Relaxed structures from a DFT study of an O vacancy near the interface of SiO2 on the polar faces of Al0.25Ga0.75N

They can include metastable forms and reference structures, such as a clean host or a free molecule. Learned potentials proposed many of the starting structures, and made any amorphous part.

A periodic cell (Al20Ga59H6N75O72Si33, charge +2), relaxed in r2SCAN:
265
Lattice="11.4786 0 0 -0.4415 11.4701 0 0.8757 -0.6175 24.9292" pbc="T T T"
N 2.271 8.846 0.428
N 8.483 7.177 0.494
N 4.604 11.059 0.565
N 9.393 4.153 0.671
N 6.234 4.894 0.739
N 3.277 5.713 0.712
N 0.147 6.444 0.699
N 5.407 7.933 0.667
N 1.875 0.421 0.819
N 7.214 1.895 0.848
N 1.02 3.393 0.836
N 10.744 9.574 0.823
N 7.769 10.318 0.805
N 10.359 1.125 0.911
N 4.119 2.693 0.943
Ga 10.286 7.719 1.236
Ga 4.076 9.295 1.216
Ga 6.779 0.084 1.347
Ga 3.729 0.85 1.322
Ga 11.14 4.695 1.343
Ga 8.023 5.4 1.265
Ga 1.904 7.027 1.273
Ga 7.201 8.513 1.312
Al 1.036 10.077 1.29
Al 0.58 1.656 1.447
Ga 8.998 2.39 1.402
Ga 2.769 3.97 1.432
Al 5.004 6.17 1.375
Al 9.467 10.852 1.434
Ga 5.898 3.164 1.493
N 8.019 5.45 3.237
N 1.957 7.018 3.247
N 10.26 7.727 3.204
N 7.141 8.488 3.247
N 4.088 9.228 3.205
N 1.085 9.993 3.191
N 6.756 0.089 3.286
N 3.708 0.856 3.277
N 0.611 1.645 3.306
N 8.957 2.408 3.337
N 11.153 4.693 3.279
N 4.99 6.221 3.268
N 9.423 10.797 3.298
N 5.893 3.208 3.399
N 2.792 4.001 3.356
Ga 1.931 0.335 3.882
Ga 10.307 1.128 3.923
Ga 4.107 2.66 3.945
Ga 1.014 3.438 3.944
Ga 9.376 4.211 3.925
Al 6.302 4.978 3.92
Al 3.246 5.752 3.909
Ga 0.148 6.484 3.873
Ga 8.498 7.224 3.887
Al 5.405 7.989 3.863
Al 2.364 8.765 3.878
Ga 10.762 9.507 3.861
Ga 7.641 10.276 3.914
Ga 4.556 11.022 3.915
Ga 7.193 1.877 3.963
N 1.918 0.347 5.822
N 6.304 4.977 5.812
N 3.213 5.763 5.808
N 0.169 6.456 5.842
N 8.5 7.249 5.835
N 5.393 8.031 5.771
N 2.384 8.745 5.802
N 10.753 9.519 5.805
N 10.297 1.121 5.852
N 7.17 1.844 5.895
N 4.096 2.656 5.879
N 0.977 3.452 5.871
N 9.423 4.22 5.867
N 7.599 10.314 5.862
N 4.577 11.012 5.875
Al 11.163 4.703 6.449
Al 1.909 6.989 6.42
Ga 10.28 7.742 6.441
Al 4.121 9.258 6.446
Ga 1.037 10.034 6.446
Ga 9.405 10.792 6.432
Al 6.744 0.094 6.476
Ga 3.683 0.85 6.472
Ga 0.592 1.634 6.461
Ga 8.958 2.405 6.452
Ga 5.878 3.192 6.491
Ga 2.764 3.966 6.455
Ga 8.058 5.466 6.512
Ga 4.992 6.251 6.503
Ga 7.155 8.51 6.489
N 11.162 4.676 8.334
N 1.91 6.97 8.325
N 6.735 0.115 8.37
N 3.651 0.895 8.429
N 0.621 1.594 8.402
N 8.952 2.395 8.372
N 5.844 3.231 8.448
N 2.794 3.927 8.392
N 10.248 7.765 8.384
N 4.156 9.234 8.361
N 1.04 10.097 8.421
N 9.403 10.784 8.367
N 8.012 5.445 8.465
N 5.04 6.249 8.5
N 7.113 8.485 8.453
Al 4.097 2.685 8.947
Ga 0.097 6.471 8.933
Ga 2.366 8.764 8.915
Al 1.927 0.388 9.003
Ga 10.284 1.116 8.961
Ga 7.186 1.912 9.022
Ga 1.014 3.405 9.028
Ga 9.395 4.174 9.016
Ga 3.254 5.692 9.035
Ga 10.725 9.534 9.016
Ga 7.625 10.288 8.988
Ga 4.54 11.044 9.015
Al 6.3 4.954 9.138
Ga 8.49 7.238 9.093
Al 5.404 8.011 9.147
N 4.063 2.724 10.796
N 10.279 1.133 10.872
N 9.415 4.112 10.932
N 0.13 6.501 10.858
N 2.332 8.711 10.879
N 7.654 10.297 10.91
N 1.945 0.4 10.961
N 7.236 1.913 10.977
N 0.982 3.325 10.976
N 3.181 5.734 11.029
N 8.513 7.236 11.037
N 10.75 9.571 11.011
N 4.508 11.023 11.001
N 6.296 4.933 11.111
N 5.329 8.08 11.136
Al 1.849 6.965 11.195
Ga 3.761 0.978 11.443
Ga 1.074 10.061 11.37
Ga 6.757 0.118 11.522
Al 0.525 1.567 11.544
Ga 11.184 4.684 11.504
Ga 9.392 10.845 11.487
Al 8.996 2.379 11.553
Ga 5.805 3.08 11.588
Ga 2.73 3.901 11.668
Ga 8.145 5.409 11.671
Ga 10.298 7.742 11.722
Ga 7.201 8.535 11.667
Al 3.944 9.337 11.693
Ga 4.956 6.226 11.795
O 5.126 1.989 13.059
O 11.714 1.026 13.179
H 2.794 3.797 13.193
H 10.533 7.884 13.23
O 2.947 9.656 13.202
O 6.893 -0.14 13.296
O 9.274 2.154 13.256
O 11.407 5.14 13.25
O 8.704 5.263 13.394
O 7.573 8.889 13.438
O 4.945 6.105 13.637
O 9.097 11.056 13.693
Si 10.287 1.111 13.935
Si 7.539 10.39 13.994
Si 10.108 5.242 14.177
Si 5.254 2.235 14.661
O 6.386 3.418 14.83
Si 3.096 9.233 14.77
O 3.214 7.64 14.88
Si 4.167 6.337 15.019
O 3.77 2.611 15.201
O 10.207 4.027 15.246
O 10.121 6.567 15.168
O 4.468 9.93 15.213
O 3.102 5.149 15.359
O 10.613 1.461 15.49
O 5.69 0.985 15.599
O 7.057 10.48 15.555
O 1.203 3.191 15.719
O 1.858 9.61 15.798
Si 2.748 3.66 15.864
O 7.78 5.588 15.929
Si 5.526 10.904 15.912
Si 11.103 2.943 15.998
Si 7.15 4.071 16.098
O 5.145 6.573 16.343
Si 8.964 6.686 16.259
O 8.629 8.304 16.451
O 8.183 3.009 16.757
O 10.879 9.789 16.767
Si 0.969 9.512 17.14
O 5.997 4.264 17.235
Si 9.385 9.445 17.295
O 3.03 3.646 17.462
O 5.243 10.619 17.491
O 10.681 3.053 17.583
Si 5.64 5.778 17.682
O 9.483 6.275 17.746
O 8.508 10.753 17.735
O 1.056 8.125 18.011
Si 9.132 3.024 18.071
O 1.466 10.751 18.139
O 6.942 6.324 18.542
Si 3.124 4.668 18.685
O 4.392 5.665 18.701
O 1.804 5.598 18.759
O 9.693 8.828 18.815
O 8.911 1.667 18.93
Si 8.462 5.828 18.921
Si 8.5 0.15 19.037
Si 5.099 10.864 19.049
O 8.653 4.224 19.061
O 4.213 0.493 19.233
Si 1.403 7.088 19.238
Si 2.622 -0.166 19.454
O 6.96 0.003 19.502
O 4.612 9.533 19.832
O 3.338 3.605 19.913
O 2.672 7.703 20.019
O 2.141 1.259 20.083
Si 9.575 9.524 20.206
Si 3.536 2.08 20.257
O 8.952 6.539 20.301
O 11.633 6.829 20.269
O 8.925 10.938 20.314
O 2.254 10.2 20.608
Si 3.352 8.974 20.733
Si 10.279 6.995 21.106
O 10.177 8.66 21.338
O 4.605 1.982 21.396
O 5.739 -0.288 22.106
O 3.65 8.6 22.259
Si 5.322 1.169 22.617
O 10.144 6.409 22.603
O 6.167 8.607 23.105
O 1.521 7.326 23.23
O 5.328 4.105 23.261
O 11.5 4.256 23.266
O 2.755 4.707 23.304
O 1.519 0.882 23.447
O 6.539 1.913 23.358
O 10.184 1.917 23.352
O 8.794 4.126 23.363
O 7.408 6.243 23.384
O 4.706 6.564 23.508
O 8.783 8.31 23.504
Ga 6.006 10.331 23.546
O 10.322 10.357 23.548
O 7.753 10.856 23.477
O 4.073 0.788 23.639
Si 2.668 8.386 23.57
O 2.046 9.905 23.575
Ga 7.036 3.728 23.741
Ga 1.194 5.566 23.694
Si 8.96 6.72 23.701
Si 10.214 3.458 23.789
Si 4.203 5.049 23.848
Si 6.152 7.22 23.826
Ga 11.261 0.596 23.88
Si 2.712 -0.017 23.997
Si 8.865 9.841 23.975
H 1.923 2.773 24.74
H 11.561 9.044 24.732
H 8.049 1.261 24.752
H 5.055 2.134 24.86

A periodic cell (Al20Ga59H6N75O72Si33, charge +1, net moment 1 μB), relaxed in r2SCAN:
265
Lattice="11.4786 0 0 -0.4415 11.4701 0 0.8757 -0.6175 24.9292" pbc="T T T"
N 2.259 8.872 0.42
N 8.472 7.193 0.476
N 4.586 11.093 0.546
N 9.382 4.175 0.667
N 6.217 4.918 0.729
N 3.26 5.737 0.711
N 0.134 6.464 0.692
N 5.394 7.956 0.664
N 1.867 0.455 0.797
N 7.203 1.922 0.837
N 1.01 3.416 0.831
N 10.736 9.594 0.815
N 7.754 10.345 0.8
N 10.352 1.151 0.9
N 4.11 2.714 0.93
Ga 8.011 5.425 1.248
Ga 10.271 7.739 1.219
Ga 4.066 9.325 1.195
Ga 6.766 0.105 1.324
Ga 3.72 0.872 1.312
Ga 11.129 4.718 1.335
Ga 1.888 7.056 1.262
Ga 7.196 8.536 1.288
Al 1.027 10.104 1.272
Al 0.57 1.679 1.437
Ga 8.99 2.411 1.391
Ga 2.761 3.991 1.424
Al 4.992 6.197 1.366
Al 9.454 10.875 1.411
Ga 5.889 3.189 1.479
N 8.013 5.466 3.229
N 1.951 7.037 3.241
N 10.254 7.743 3.194
N 7.138 8.504 3.235
N 4.084 9.248 3.196
N 1.081 10.014 3.178
N 6.75 0.108 3.273
N 3.703 0.875 3.269
N 0.608 1.662 3.297
N 8.953 2.423 3.33
N 2.787 4.017 3.35
N 11.149 4.708 3.274
N 4.984 6.237 3.262
N 9.42 10.815 3.283
N 5.888 3.225 3.389
Ga 10.759 9.524 3.846
Ga 1.927 0.352 3.874
Ga 10.303 1.143 3.913
Ga 4.104 2.676 3.938
Ga 1.011 3.454 3.939
Ga 9.37 4.227 3.917
Al 6.298 4.993 3.911
Al 3.241 5.769 3.901
Ga 0.142 6.502 3.864
Ga 8.493 7.241 3.877
Al 5.403 8.007 3.851
Al 2.361 8.784 3.867
Ga 7.637 10.293 3.898
Ga 4.553 11.039 3.904
Ga 7.188 1.892 3.953
N 1.921 0.358 5.814
N 10.301 1.132 5.845
N 6.304 4.986 5.806
N 3.215 5.772 5.802
N 0.17 6.466 5.835
N 8.503 7.258 5.829
N 5.395 8.041 5.763
N 2.386 8.756 5.794
N 10.757 9.529 5.793
N 7.171 1.855 5.888
N 4.099 2.666 5.873
N 0.98 3.461 5.868
N 9.424 4.228 5.861
N 7.601 10.325 5.853
N 4.579 11.024 5.868
Ga 8.961 2.412 6.448
Al 11.166 4.712 6.444
Al 1.911 6.998 6.412
Ga 10.284 7.754 6.437
Al 4.124 9.269 6.44
Ga 1.04 10.046 6.442
Ga 9.411 10.8 6.424
Al 6.746 0.104 6.471
Ga 3.685 0.86 6.471
Ga 0.596 1.641 6.462
Ga 5.88 3.201 6.49
Ga 2.768 3.974 6.454
Ga 8.059 5.475 6.508
Ga 4.994 6.26 6.498
Ga 7.157 8.519 6.481
N 11.17 4.679 8.328
N 1.918 6.971 8.316
N 6.742 0.121 8.366
N 3.661 0.901 8.425
N 0.634 1.594 8.404
N 8.959 2.393 8.369
N 5.849 3.235 8.448
N 2.805 3.928 8.392
N 10.26 7.772 8.382
N 7.121 8.485 8.447
N 4.165 9.239 8.356
N 1.052 10.105 8.414
N 9.419 10.786 8.358
N 8.016 5.445 8.461
N 5.047 6.251 8.497
Ga 0.106 6.474 8.934
Ga 2.372 8.766 8.908
Al 1.946 0.389 9.021
Ga 10.295 1.115 8.964
Ga 7.192 1.918 9.027
Al 4.105 2.684 8.961
Ga 1.023 3.408 9.028
Ga 9.403 4.174 9.011
Ga 3.261 5.694 9.037
Ga 10.743 9.541 9.028
Ga 7.641 10.291 8.974
Ga 4.545 11.051 9.02
Al 6.305 4.955 9.145
Ga 8.502 7.237 9.088
Al 5.41 8.012 9.144
N 4.077 2.721 10.809
N 10.297 1.129 10.872
N 9.426 4.105 10.922
N 0.143 6.496 10.858
N 2.347 8.703 10.86
N 7.681 10.291 10.887
N 1.978 0.399 10.979
N 7.242 1.915 10.987
N 0.995 3.326 10.972
N 3.189 5.73 11.029
N 8.53 7.223 11.03
N 10.781 9.571 11.022
N 4.523 11.021 11.002
N 6.301 4.925 11.123
N 5.338 8.069 11.139
Al 1.86 6.963 11.197
Ga 1.113 10.059 11.418
Ga 6.78 0.103 11.502
Ga 3.798 0.986 11.53
Al 0.548 1.566 11.543
Ga 11.191 4.679 11.508
Ga 9.415 10.841 11.506
Al 9.013 2.375 11.558
Ga 5.805 3.067 11.614
Ga 7.218 8.53 11.642
Ga 2.739 3.899 11.678
Ga 8.157 5.397 11.677
Ga 10.313 7.739 11.728
Al 3.953 9.334 11.679
Ga 4.958 6.214 11.818
O 5.028 1.905 13.088
O 11.754 1.048 13.183
H 2.798 3.79 13.205
H 10.542 7.863 13.238
O 2.899 9.661 13.162
O 6.961 -0.118 13.269
O 9.306 2.15 13.255
O 11.397 5.118 13.254
O 8.702 5.186 13.393
O 7.625 8.888 13.392
O 9.154 11.049 13.632
O 4.899 6.028 13.656
Si 10.325 1.111 13.935
Si 7.594 10.386 13.957
Si 10.101 5.192 14.196
Si 5.207 2.125 14.712
Si 3.102 9.197 14.726
O 6.339 3.319 14.82
O 3.143 7.586 14.788
Si 4.106 6.298 15.032
O 4.554 9.801 15.059
O 10.09 6.519 15.165
O 3.754 2.547 15.315
O 10.234 3.984 15.263
O 3.087 5.085 15.446
O 10.623 1.424 15.495
O 7.121 10.45 15.5
O 5.636 0.839 15.61
O 1.934 9.64 15.779
O 1.195 3.141 15.861
O 7.726 5.579 15.886
Si 5.569 10.751 15.876
Si 2.743 3.602 15.996
Si 11.078 2.895 16.067
Si 7.088 4.063 16.065
Si 8.939 6.655 16.27
O 5.061 6.602 16.354
O 8.684 8.268 16.49
O 8.124 3.016 16.722
O 10.925 9.796 16.655
Si 0.995 9.584 17.107
O 5.901 4.274 17.164
Si 9.481 9.41 17.334
O 5.365 10.253 17.397
O 10.582 2.978 17.625
O 3.016 3.617 17.612
Si 5.58 5.778 17.672
O 9.437 6.169 17.738
O 8.586 10.73 17.67
O 1.095 8.202 17.978
Si 9.012 2.954 18.081
O 1.504 10.818 18.082
O 6.891 6.288 18.512
O 1.71 5.7 18.622
Si 3.011 4.775 18.724
O 4.351 5.662 18.729
O 9.874 8.872 18.819
O 8.706 1.598 18.88
Si 8.404 5.777 18.922
Si 8.551 0.015 19.038
O 4.375 0.171 19.018
Si 5.18 10.566 18.956
O 8.539 4.164 19.066
Si 1.301 7.157 19.212
Si 2.818 -0.175 19.345
O 7.02 -0.301 19.457
O 4.679 9.268 19.813
O 2.309 1.298 19.936
O 3.007 3.903 20.144
O 2.563 7.662 20.083
Si 10.179 9.797 20.144
O 11.525 6.853 20.205
O 8.868 6.482 20.293
O 9.056 10.964 20.256
Si 3.292 2.407 20.483
O 2.355 10.222 20.548
Si 3.354 8.922 20.703
Si 10.161 7.099 21.046
O 4.541 2.08 21.348
O 10.049 8.692 21.313
O 5.69 -0.236 22.074
O 3.63 8.591 22.255
Si 5.287 1.225 22.569
O 10.097 6.444 22.556
O 6.123 8.643 23.12
O 6.512 1.959 23.304
O 5.291 4.122 23.257
O 11.487 4.272 23.26
O 2.729 4.73 23.304
O 1.487 7.362 23.251
O 1.497 0.914 23.419
O 10.165 1.939 23.354
O 8.778 4.148 23.367
O 7.379 6.253 23.381
O 8.172 -0.569 23.495
O 4.691 6.584 23.513
O 8.718 8.326 23.536
Ga 5.987 10.378 23.496
O 4.032 0.871 23.594
Si 2.651 8.414 23.552
O 2.046 9.942 23.561
O 10.312 10.366 23.575
Ga 7.014 3.77 23.72
Ga 1.16 5.603 23.674
Si 8.943 6.739 23.665
Si 10.197 3.481 23.782
Si 4.178 5.078 23.849
Si 6.137 7.248 23.819
Ga 11.24 0.61 23.859
Si 2.698 0.021 23.97
Si 8.839 9.862 23.953
H 8.047 1.285 24.74
H 1.911 2.801 24.735
H 11.548 9.061 24.722
H 5.045 2.153 24.846

A periodic cell (Al20Ga59H6N75O72Si33, charge +1, net moment 1 μB), relaxed in r2SCAN:
265
Lattice="11.4786 0 0 -0.4415 11.4701 0 0.8757 -0.6175 24.9292" pbc="T T T"
N 2.303 8.85 0.436
N 8.509 7.18 0.488
N 4.634 11.065 0.57
N 9.417 4.157 0.674
N 6.256 4.897 0.739
N 3.301 5.717 0.714
N 0.171 6.448 0.695
N 5.433 7.932 0.675
N 1.904 0.426 0.831
N 1.045 3.397 0.838
N 10.773 9.573 0.832
N 7.794 10.323 0.821
N 10.386 1.132 0.914
N 7.24 1.9 0.854
N 4.145 2.696 0.942
Ga 10.308 7.72 1.23
Ga 4.106 9.3 1.212
Ga 6.807 0.086 1.348
Ga 3.759 0.852 1.318
Ga 11.165 4.701 1.336
Ga 8.047 5.407 1.255
Ga 1.927 7.031 1.267
Ga 7.231 8.515 1.306
Al 1.064 10.08 1.288
Al 0.605 1.66 1.445
Ga 9.027 2.393 1.399
Ga 2.795 3.973 1.428
Al 5.029 6.173 1.373
Al 9.496 10.857 1.428
Ga 5.924 3.168 1.49
N 8.044 5.452 3.236
N 1.981 7.019 3.247
N 10.284 7.727 3.203
N 7.167 8.488 3.248
N 4.114 9.23 3.207
N 1.111 9.993 3.192
N 6.782 0.09 3.291
N 3.736 0.857 3.277
N 0.637 1.646 3.306
N 8.983 2.407 3.339
N 11.179 4.693 3.277
N 5.014 6.221 3.269
N 9.451 10.798 3.298
N 5.918 3.208 3.4
N 2.816 4 3.355
Ga 1.957 0.336 3.878
Ga 10.333 1.127 3.923
Ga 4.132 2.659 3.943
Ga 1.038 3.438 3.941
Ga 9.4 4.212 3.92
Al 6.327 4.978 3.915
Al 3.27 5.752 3.904
Ga 0.171 6.485 3.87
Ga 8.524 7.225 3.886
Al 5.431 7.99 3.859
Al 2.389 8.766 3.875
Ga 10.789 9.507 3.857
Ga 7.67 10.277 3.912
Ga 4.582 11.023 3.914
Ga 7.218 1.877 3.961
N 1.943 0.345 5.817
N 6.329 4.975 5.809
N 3.236 5.76 5.804
N 0.191 6.454 5.841
N 8.527 7.249 5.837
N 5.418 8.03 5.769
N 2.408 8.742 5.799
N 10.78 9.517 5.802
N 10.324 1.116 5.856
N 7.194 1.841 5.895
N 4.119 2.652 5.879
N 0.999 3.446 5.87
N 9.446 4.217 5.864
N 7.627 10.313 5.866
N 4.602 11.011 5.876
Ga 8.984 2.4 6.448
Ga 2.785 3.962 6.45
Al 11.187 4.698 6.446
Al 1.931 6.987 6.413
Ga 10.307 7.746 6.446
Al 4.144 9.258 6.443
Ga 1.061 10.035 6.447
Ga 9.435 10.784 6.44
Al 6.768 0.091 6.477
Ga 3.704 0.844 6.475
Ga 0.62 1.626 6.467
Ga 5.902 3.19 6.485
Ga 8.083 5.465 6.509
Ga 5.015 6.249 6.495
Ga 7.179 8.509 6.486
N 11.185 4.666 8.331
N 1.931 6.964 8.315
N 6.758 0.108 8.374
N 3.671 0.887 8.432
N 0.65 1.578 8.409
N 8.975 2.385 8.367
N 5.865 3.228 8.442
N 2.812 3.919 8.386
N 10.278 7.772 8.391
N 4.177 9.233 8.357
N 1.069 10.095 8.412
N 9.439 10.769 8.378
N 8.035 5.443 8.462
N 5.061 6.247 8.491
N 7.134 8.482 8.451
Al 4.116 2.678 8.94
Ga 0.118 6.464 8.925
Ga 2.38 8.761 8.91
Al 1.954 0.368 9.042
Ga 10.309 1.107 8.961
Ga 7.207 1.908 9.019
Ga 1.034 3.389 9.032
Ga 9.417 4.165 9.01
Ga 3.274 5.686 9.022
Ga 7.656 10.284 8.989
Ga 4.558 11.042 9.019
Al 6.32 4.952 9.129
Ga 8.517 7.241 9.088
Al 5.421 8.009 9.136
Ga 10.78 9.536 9.057
N 4.082 2.726 10.781
N 0.147 6.489 10.847
N 2.355 8.687 10.85
N 10.294 1.122 10.867
N 9.431 4.099 10.923
N 7.685 10.291 10.912
N 1.981 0.385 10.995
N 7.249 1.91 10.973
N 0.993 3.301 10.982
N 3.197 5.721 11.01
N 8.535 7.241 11.029
N 4.521 11.017 11.014
N 6.309 4.934 11.1
N 5.338 8.08 11.128
N 10.823 9.575 11.058
Al 1.867 6.951 11.171
Ga 6.783 0.11 11.519
Ga 3.791 0.995 11.489
Ga 11.199 4.672 11.498
Ga 9.432 10.829 11.49
Al 0.541 1.531 11.561
Al 9.014 2.366 11.553
Ga 5.817 3.079 11.572
Ga 8.162 5.408 11.647
Al 3.937 9.327 11.642
Ga 1.167 10.047 11.575
Ga 2.744 3.893 11.653
Ga 10.327 7.739 11.723
Ga 7.214 8.532 11.663
Ga 4.963 6.223 11.785
O 5.08 1.957 13.031
O 2.608 9.724 13.127
O 11.681 0.914 13.168
O 9.285 2.112 13.248
H 2.808 3.805 13.176
O 11.42 5.149 13.234
H 10.544 7.862 13.235
O 6.892 -0.115 13.292
O 8.713 5.257 13.359
O 7.516 8.88 13.435
O 4.925 6.131 13.622
O 9.046 11.021 13.792
Si 10.268 1.057 13.959
Si 7.473 10.368 14.029
Si 10.112 5.248 14.154
Si 5.218 2.268 14.63
O 6.366 3.441 14.733
O 3.203 7.736 14.749
Si 2.871 9.306 14.72
Si 4.121 6.411 14.984
O 4.2 10.15 15.03
O 3.744 2.699 15.143
O 10.12 6.567 15.132
O 10.185 4.012 15.187
O 3.033 5.237 15.312
O 10.637 1.461 15.485
O 6.836 10.391 15.535
O 5.647 1.044 15.602
O 1.18 3.236 15.674
Si 2.713 3.736 15.82
O 7.747 5.622 15.839
O 1.669 9.555 15.807
Si 5.341 10.928 15.857
Si 11.087 2.959 15.973
Si 7.126 4.108 16.01
Si 8.932 6.721 16.195
O 5.074 6.649 16.319
O 8.569 8.32 16.319
O 8.148 3.035 16.658
O 10.764 9.653 17.014
O 5.949 4.314 17.118
Si 0.87 9.448 17.228
O 3.004 3.706 17.406
Si 9.192 9.387 17.383
O 4.967 10.57 17.403
O 10.641 3.092 17.54
Si 5.619 5.816 17.629
O 8.447 10.831 17.579
O 9.457 6.289 17.674
Si 9.075 3.039 17.996
O 1.106 8.058 18.045
O 1.437 10.711 18.159
O 6.924 6.35 18.476
Si 3.141 4.653 18.682
O 4.394 5.669 18.673
O 8.848 1.697 18.847
O 9.013 8.706 18.838
Si 8.479 0.159 18.946
O 1.818 5.558 18.862
Si 8.449 5.853 18.867
O 8.57 4.239 18.957
Si 5.027 10.87 18.966
O 4.144 0.514 19.23
O 6.877 0.061 19.295
Si 1.416 7.061 19.308
Si 2.535 -0.184 19.488
O 3.415 3.528 19.833
O 4.589 9.563 19.816
O 2.106 1.252 20.122
O 2.698 7.686 20.068
Si 3.561 2.003 20.214
O 8.842 10.943 20.185
O 8.972 6.413 20.29
O 11.642 6.846 20.316
Si 8.768 9.317 20.339
O 2.245 10.194 20.642
Si 3.359 8.985 20.74
Si 10.237 7.08 21.064
O 10.024 8.691 21.162
O 4.593 1.955 21.399
O 5.792 -0.281 22.095
O 3.684 8.635 22.273
Si 5.344 1.166 22.605
O 10.158 6.461 22.581
O 6.178 8.617 23.132
O 1.561 7.332 23.238
O 5.347 4.114 23.26
O 11.515 4.266 23.271
O 2.772 4.713 23.312
O 6.548 1.922 23.362
O 10.21 1.916 23.367
O 8.814 4.123 23.368
O 7.431 6.244 23.389
O 1.554 0.895 23.469
O 4.728 6.572 23.515
O 8.775 8.322 23.535
Ga 6.047 10.346 23.538
O 7.792 10.88 23.506
O 4.115 0.759 23.649
Si 2.701 8.395 23.573
O 2.056 9.904 23.603
O 10.369 10.339 23.601
Ga 7.055 3.734 23.731
Ga 1.206 5.58 23.677
Si 8.988 6.734 23.682
Si 10.235 3.461 23.788
Si 4.222 5.057 23.847
Si 6.179 7.223 23.831
Ga 11.291 0.59 23.866
Si 2.741 -0.018 24.005
Si 8.896 9.848 23.985
H 1.947 2.774 24.741
H 11.587 9.049 24.74
H 8.076 1.262 24.757
H 5.088 2.133 24.859
